Computed values

compound & symmetry & system & method & result \\
\hline
Y₂Ni₄GeSb₃ & C222 & Mn at the Ni position (site 2 of 3), site fraction 1/12 & LDA & D(E) averaged from about 0.4 eV below to about 0.4 eV above EF 0.518 states/eV per atom; spin polarisation in the vicinity of the Fermi level -7.23 %; total spin magnetic moment of the cell 2.668 μB; highest spin moment of any atom 2.475 μB \\
Sc₄IrAl₃ & Pmmm & neutral Sc vacancy (next to 6 Al, 2 Ir and 6 Sc), simulation box of 32 atoms & r2SCAN+SOC & D(E) averaged from about 0.4 eV below to about 0.4 eV above EF 0.425 states/eV per atom \\
Y₈InSn₅ & I4̄ & neutral antisite Y on the Sn sublattice (site 2 of 2), simulation box of 28 atoms & HSE06 & D(E) averaged from about 0.4 eV below to about 0.4 eV above EF 0.495 states/eV per atom \\
HfW₂Sn & P2₁/m & - & r²SCAN & D(E) averaged from about 0.4 eV below to about 0.4 eV above EF 0.483 states/eV per atom \\
Sr2Zn4GeSi3 & P-4m2 & neutral O interstitial, 30-atom cell & PBEsol & D(E) averaged from about 0.4 eV below to about 0.4 eV above EF 0.201 states/eV per atom \\
C40 TaGe2 & P6422 & - & HSE06 & D(E) averaged from about 0.4 eV below to about 0.4 eV above EF 0.263 states/eV per atom; Hill shear modulus 122.6 GPa; Young's modulus E in the Hill approximation 296.3 GPa; elastic constant C11 309.0 GPa; elastic constant C12 80.39 GPa; elastic constant C13 80.13 GPa \\
Ag₄GeSb₃Te₈ & R3̄m & Se at the Te position (next to 3 Ag and 3 Sb), 6.25% Se doping & OFR2 & D(E) averaged from about 0.4 eV below to about 0.4 eV above EF 0.293 states/eV per atom \\
Y₂RuIr₃Ga₄ & P4̄m2 & - & HSE06 & D(E) averaged from about 0.4 eV below to about 0.4 eV above EF 0.369 states/eV per atom \\
ordered Zr₀.₈Ti₀.₂N & R3̄m & Hf at the Zr position (site 2 of 2), 8.33% Hf doping & r²SCAN & D(E) averaged from about 0.4 eV below to about 0.4 eV above EF 0.349 states/eV per atom \\
ZnNi₂Se₄ & I4₁/amd & neutral Zn vacancy, simulation box of 28 atoms & PBEsol & D(E) averaged from about 0.4 eV below to about 0.4 eV above EF 0.602 states/eV per atom \\
HfTi₂N₃ & C2/m & - & WC & D(E) averaged from about 0.4 eV below to about 0.4 eV above EF 0.386 states/eV per atom \\
Ti₅Si₃N & P6₃/mcm & neutral antisite N on the Si sublattice, simulation box of 36 atoms & TM & D(E) averaged from about 0.4 eV below to about 0.4 eV above EF 0.527 states/eV per atom \\
Mg₈Ag₂In & Imm2 & - & v2-sregTM & D(E) averaged from about 0.4 eV below to about 0.4 eV above EF 0.338 states/eV per atom \\
Ti₂IrRhNi₂Al₂ & P4̄m2 & Hf at the Ti position, site fraction 1/8 & HSE06 & D(E) averaged from about 0.4 eV below to about 0.4 eV above EF 0.527 states/eV per atom \\
Y₃Au₂Al₃ & P6̄2m & Pt at the Au position, 16.7% Pt doping & HSE06 & D(E) averaged from about 0.4 eV below to about 0.4 eV above EF 0.471 states/eV per atom \\
PtTe₂ & P3̄m1 & Sn at the Te position, 8.33% Sn doping & HISS & D(E) averaged from about 0.4 eV below to about 0.4 eV above EF 0.194 states/eV per atom \\